DFT results

Calculations on CaBi2O6 (P-31m) with mTASK yield a CBM effective mass of 0.53 m0.
Calculations on GaB4As2P2Sb (P1) with GGA-PBEsol (remark: doubtful) yield a CBM effective mass of 0.30 m0.